## Ti_Hf in the TiN(001)/a-HfO2/TiN(001) stack with 5.2 excess O per nm², site coordinated to 1 N and 7 O, 2.6 Å from the electrode's surface plane at interface 1, 8.6×10¹³ cm⁻²
HSE06 results
remark: one site in one model
number of electrons donated to the metal gate by the defect, Bader partitioning: -0.02
Bader effective charge of the Ti atom (negative = electrons gained): 2.40 e

## interstitial H in a stack with an a-Al2O3 dielectric and Ru(0001) top and bottom electrodes, d = 1.1 Å from the electrode's outermost plane, interface 1, 10.5×10¹³ cm^-2
HSE06 results
remark: one site in one model; run without spin
number of electrons donated to the metal gate by the defect, Bader partitioning: -0.25
Bader effective charge of the H atom (negative = electrons gained): -0.28 e

## N on O's site in a stack of amorphous ZrO2 between TiN(001) electrodes, site coordinated to 1 Ti and 3 Zr, 2.1 Å from the electrode's surface plane at interface 1, 8.6×10¹³ cm⁻²
r2SCAN results
remark: one site in one model; includes another atom's leaving its site
number of electrons donated to the metal gate by the defect, Bader partitioning: 0.26
nearest-neighbour distance of the N atom (N–Ti): 2.1 Å
Bader effective charge of the N atom (negative = electrons gained): -1.70 e

## O interstitial in a W(110)/monoclinic HfO2(010)/W(110) stack, d = 1.7 Å from the electrode's outermost plane, interface 1, 9.4×10¹³ cm^-2
PBEsol results
remark: one site in one model
number of electrons donated to the metal gate by the defect, Bader partitioning: -0.88
Bader effective charge of the O atom (negative = electrons gained): -1.27 e

## interstitial H in a stack of orthorhombic Hf0.5Zr0.5O2 between TiN(111) electrodes with 5.6 more O per nm², 2.5 Å from the electrode's outer plane at interface 1, 6.3×10¹³ per cm²
HSE06 results
remark: one site in one model; run without spin
number of electrons donated to the metal gate by the defect, Bader partitioning: -0.41
Bader effective charge of the H atom (negative = electrons gained): -0.55 e

## an O vacancy in a stack of amorphous Al2O3 between Mo(110) electrodes with 6.2 more O per nm², 6.0 Å from the electrode's outer plane at interface 1, in the amorphous Al2O3, at a site bonded to 3 Al, 8.9×10¹³ per cm²
HSE06 results
remark: one site in one model; unstable Bader basins
number of electrons donated to the metal gate by the defect, Bader partitioning: 0.95

## interstitial O in a stack of amorphous HfO2 between Ti3AlC(001) electrodes, 1.8 Å from the electrode's outer plane at interface 2, 7.2×10¹³ per cm²
r2SCAN results
remark: one site in one model
number of electrons donated to the metal gate by the defect, Bader partitioning: -0.91
nearest-neighbour distance of the O atom (O–Al): 1.82 Å
Bader effective charge of the O atom (negative = electrons gained): -1.53 e

## Si_Hf in the TaN(001)/a-HfO2/TaN(001) stack with 4.8 excess O per nm², site coordinated to 1 N and 6 O, 3.0 Å from the electrode's surface plane at interface 1, 8.0×10¹³ cm⁻²
PBEsol results
remark: one site in one model
number of electrons donated to the metal gate by the defect, Bader partitioning: -0.07
Bader effective charge of the Si atom (negative = electrons gained): 3.21 e

## O interstitial in a TaN(001)/amorphous Al2O3/TaN(001) stack, d = 1.9 Å from the electrode's outermost plane, interface 1, 8.0×10¹³ cm^-2
PBEsol results
remark: one site in one model
number of electrons donated to the metal gate by the defect, Bader partitioning: -1.14
Bader effective charge of the O atom (negative = electrons gained): -1.51 e